compound & space group & system & functional & remark & result \\
\hline
Ag2ZnSnTe4 & I-42m & - & r²SCAN & - & E$_{form}$ -0.25 eV/atom \\
SnPb3F4Br4 & Cm & - & GW (G0W0@r²SCAN) & - & calculated band gap E$_g$ 3.73 eV \\
IrTa$_2$W & Fm$\bar{3}$m & - & GGA-PBEsol & - & lowest q = 0 optical phonon frequency ν$_{opt}$ (minus sign if imaginary) 138.8 1/cm; electron-phonon coupling constant λ 0.690; electron mean free path at room temperature 3.743 nm \\
NiRu$_5$ & P$\bar{6}$m2 & at 20 GPa & r²SCAN & - & mean atomic volume 12.4 Å³/atom \\
AlNiSc & P6$_3$/mmc & - & GGA-PBEsol & without LO-TO splitting & maximum zone-center phonon frequency (no LO-TO splitting) 355 1/cm \\
BaSrCuZn & R3m & - & r²SCAN+D3(BJ)-ATM & - & mean atomic volume 34.4 Å³/atom \\
GeSi$_5$Sn$_4$ & R3m & - & r²SCAN & - & length of lattice vector a 4.193 Å; lattice constant c 51.23 Å; density ρ 4.394 g/cm³; average nearest-neighbor distance ⟨d$_{NN}$⟩ 2.453 Å; shortest Sn–neighbor distance in the first coordination shell 2.580 Å; maximum distance from Sn to its first-shell neighbors 2.833 Å \\
AgLaOSe & P4/nmm & - & vdW-DF2 & - & E$_{form}$ -2.19 eV/atom \\
CdMg$_2$Te$_4$Zn & P$\bar{4}$m2 & (110) biaxial strain, ε = +3% & WC & - & mean atomic volume 33.2 Å³/atom \\
high-temperature tetragonal NbO$_5$P & - & - & DFT-LDA & doubtful: it includes the strain energy of another functional's geometry & E$_{form}$ -2.86 eV/atom \\
Ru4NiAu & P4/mmm & - & MACE-MPA-0 (machine-learned potential) & - & G$_H$ 92.96 GPa; VRH Young's modulus 240.1 GPa; C11 365.6 GPa; C12 88.48 GPa; C13 143.2 GPa; C33 255.0 GPa \\
Cs$_2$F$_4$Sr & I4/mmm & (001) biaxial strain, ε = -1% & GGA-PBEsol & - & energy relative to the unstrained structure 1.079 meV atom⁻¹; ⟨σ$_∥$⟩ (tension positive) -0.756 GPa \\
Ce3SnO8 & Pm-3m & - & optPBE-vdW & - & mean atomic volume 13.3 Å³/atom \\
GaAl6As5Bi2 & R3m & - & PET-MAD-S 1.6 (machine-learned potential) & without LO-TO splitting & maximum zone-center phonon frequency (no LO-TO splitting) 376 1/cm \\
Al$_2$CuSc & P4/mmm & - & HISS & - & density of states N(E) averaged over approximately E$_F$ ± 0.2 eV 0.409 states/eV per atom; mean carrier speed at the Fermi energy 7.277 10⁵ m/s; G$_H$ 67.21 GPa; VRH Young's modulus 162.6 GPa; C11 162.5 GPa; C12 58.14 GPa \\
ZnSeF & C2 & - & r²SCAN & - & static k value 6.2 \\
CdCl$_6$PTl & P312 & - & r²SCAN & - & density ρ 3.527 g/cm³; average nearest-neighbor distance ⟨d$_{NN}$⟩ 2.542 Å; length of lattice vector a 6.573 Å; lattice constant c 7.052 Å; mean distance between the phosphorus site and the 6 closest atoms 2.436 Å \\
Al$_6$AsP$_2$Sb$_3$ & P3m1 & - & HISS & - & mean atomic volume 24.9 Å³/atom \\
CdCs$_2$H$_4$ & I4/mmm & - & r²SCAN & - & lowest q = 0 optical phonon frequency ν$_{opt}$ (minus sign if imaginary) -60.37 1/cm; ε$_∞$ (isotropic average) 4.093; isotropically averaged refractive index n(λ → ∞) 2.023; birefringence (n$_e$ − n$_o$) -0.168 \\
B$_4$ScTi & P6/mmm & 1/1 SL & r²SCAN & - & mean atomic volume 9.2 Å³/atom \\
Hf2RhAu3 & P4mm & -1% uniaxial strain along [110] & TM & - & calculated band gap E$_g$ 0.00 eV \\
CSiSnZr & P3m1 & - & optB88-vdW & doubtful: it includes the strain energy of another functional's geometry & E$_{form}$ 0.45 eV/atom \\
Ba$_2$Br$_2$HgO$_2$ & C2/m & -1.2% [001] uniaxial strain & r²SCAN & - & length of lattice vector a 12.18 Å; b lattice parameter 4.308 Å; lattice constant c 8.290 Å; density ρ 5.981 g/cm³; average nearest-neighbor distance ⟨d$_{NN}$⟩ 2.568 Å; shortest Ba–neighbor distance in the first coordination shell 2.590 Å \\
BeCdGeS4 & I-4 & - & r²SCAN+D3(BJ) & doubtful: it includes the strain energy of another functional's geometry & E$_{form}$ -0.80 eV/atom \\